{"formula": "As2OI4", "sg": "P-1", "xc": "r²SCAN+D4", "ΔH_f [eV/atom]": -0.4}
{"formula": "CsRb2BiF6", "sg": "R3", "xc": "DFT-PBEsol", "ΔH_f [eV/atom]": -2.6}
{"formula": "CsNaBe2O3", "sg": "Amm2", "xc": "r²SCAN+rVV10", "ΔH_f [eV/atom]": -2.3}
{"formula": "K2CaH4", "sg": "I4/mmm", "xc": "DFT-r2SCAN", "ΔH_f [eV/atom]": -0.4}
{"formula": "TlGaSb2O8", "sg": "Imm2", "xc": "r²SCAN+rVV10", "ΔH_f [eV/atom]": -1.5}
{"formula": "TlScTe2", "sg": "I4/mcm", "xc": "r²SCAN+rVV10", "ΔH_f [eV/atom]": -0.9}
{"formula": "NaNi3F12", "sg": "R-3", "xc": "r²SCAN+U", "ΔH_f [eV/atom]": -1.8}
{"formula": "cubic caesium silver indium chloride", "xc": "r²SCAN+rVV10", "ΔH_f [eV/atom]": -1.8}
{"formula": "Cu2IrO3", "sg": "C2/m", "xc": "r²SCAN+rVV10", "ΔH_f [eV/atom]": -0.6}
{"formula": "CoSbO4", "sg": "I41md", "xc": "r²SCAN+U", "ΔH_f [eV/atom]": -1.5}
{"formula": "RbNa3SnO3", "sg": "R-3", "xc": "DFT-r2SCAN", "ΔH_f [eV/atom]": -1.5}
{"formula": "Nb3Ga2", "sg": "P4/mbm", "case": "NSP calculation", "xc": "DFT-PBE", "ΔH_f [eV/atom]": -0.4}